{"compound": "α-quartz SiO2", "space_group": "P3221", "system": "Fe on Si's site, charge -2, spin 2, about C2 symmetry", "method": "PBEsol on HSE06 geometries", "total iron spin population [electrons]": 3.61, "total oxygen spin population [electrons]": 0.36, "total silicon spin population [electrons]": 0.03}
{"compound": "amorphous InGaZnO4 generated with a cooling rate of 3 K/ps", "system": "O atom (bonded to 2 Ga and 2 Zn; 3.43 Å from the defect) at interstitial H (charge -1; as a hydroxyl; nearest metals Ga at 2.4 Å, Ga at 2.5 Å, Zn at 2.5 Å, Ga at 2.6 Å and In at 2.7 Å)", "method": "r2SCAN", "remark": "not checked against measurements; a learned potential made the glass; metals trap two of the electrons, and in HSE06 such forms are almost never as stable as charge +1; includes a lasting rearrangement of the glass; without the cell's charged background, about 0.2 eV higher per unit of positive charge; with the core hole its sign may differ", "O 1s BE shift (initial state only) vs. mean O BE of the defect-free film [eV]": 0.04, "initial-state ΔBE(O 1s) vs. the same atom without the defect [eV]": -0.11}